r2SCAN+U run on Ba2MgPuO6 (Fm-3m) finished: 5p orbital population per Ba atom (occupied states) = 5.9, occupied Ba 5p band center relative to the valence band maximum = -11.30 eV, 6d orbital population per Pu atom (occupied states) = 1.8, occupied Pu 6d band center relative to the valence band maximum = -3.59 eV, 5f orbital population per Pu atom (occupied states) = 4.7, occupied Pu 5f band center relative to the valence band maximum = -2.20 eV
r2SCAN run on HoRh2B2C (I4/mmm) finished: 2p orbital population per C atom (occupied states) = 3.4, occupied C 2p band centre relative to EF = -4.36 eV
r2SCAN run on Pd8SiSb2 (C2/m) finished: 5p orbital population per Sb atom (occupied states) = 3.2, occupied Sb 5p band centre relative to EF = -4.58 eV
r2SCAN run on SrNiZn2Ga (P4/mmm) finished: 4p orbital population per Ga atom (occupied states) = 3.0, occupied Ga 4p band centre relative to EF = -2.57 eV
r2SCAN run on MnRh14Cu (P4/mmm) finished: 3d orbital population per Mn atom (occupied states) = 5.5, occupied Mn 3d band centre relative to EF = -2.95 eV, 4d orbital population per Rh atom (occupied states) = 8.2, occupied Rh 4d band centre relative to EF = -3.00 eV, 3d orbital population per Cu atom (occupied states) = 9.7, occupied Cu 3d band centre relative to EF = -2.65 eV
r2SCAN run on triclinic CaGe2O5 finished: 4s orbital population per Ge atom (occupied states) = 0.6, occupied Ge 4s band center relative to the valence band maximum = -7.72 eV, 4p orbital population per Ge atom (occupied states) = 1.0, occupied Ge 4p band center relative to the valence band maximum = -4.60 eV, 2p orbital population per O atom (occupied states) = 5.1, occupied O 2p band center relative to the valence band maximum = -2.56 eV
r2SCAN+rVV10 run on Cs2La2PaSe6 (C2/m) finished: 5f orbital population per Pa atom (occupied states) = 1.8, occupied Pa 5f band center relative to the valence band maximum = -1.01 eV, 4p orbital population per Se atom (occupied states) = 4.7, occupied Se 4p band center relative to the valence band maximum = -2.87 eV
r2SCAN run on PtGaSb (F-43m) finished: 5d orbital population per Pt atom (occupied states) = 9.0, occupied Pt 5d band centre relative to EF = -4.37 eV, 4s orbital population per Ga atom (occupied states) = 1.3, occupied Ga 4s band centre relative to EF = -6.58 eV, 4p orbital population per Ga atom (occupied states) = 2.0, occupied Ga 4p band centre relative to EF = -4.67 eV
r2SCAN run on ZrTaIr2 (Amm2) finished: 4d orbital population per Zr atom (occupied states) = 3.0, occupied Zr 4d band centre relative to EF = -3.01 eV, 5d orbital population per Ta atom (occupied states) = 3.8, occupied Ta 5d band centre relative to EF = -2.96 eV, 5d orbital population per Ir atom (occupied states) = 7.9, occupied Ir 5d band centre relative to EF = -3.35 eV
r2SCAN+rVV10 run on Cs3LiBr4 (Pnma) finished: 5p orbital population per Cs atom (occupied states) = 6.0, occupied Cs 5p band center relative to the valence band maximum = -6.65 eV, 4p orbital population per Br atom (occupied states) = 5.8, occupied Br 4p band center relative to the valence band maximum = -0.70 eV
r2SCAN run on Pd5Pt2 (C2/m) finished: 4d orbital population per Pd atom (occupied states) = 9.2, occupied Pd 4d band centre relative to EF = -2.70 eV, 5d orbital population per Pt atom (occupied states) = 8.9, occupied Pt 5d band centre relative to EF = -3.09 eV
r2SCAN run on LaRh6Ge3Sb (P-6m2) finished: 5p orbital population per Sb atom (occupied states) = 3.1, occupied Sb 5p band centre relative to EF = -5.14 eV